crystal & symmetry & system & method & result \\
\hline
FePdPt2Ni4 & #115 & 3 GPa & mBEEF & net spin moment 0.92 μB/atom \\
Rb2AgYF6 & #225 & - & LDA & volume per atom 17.5 A^3/atom \\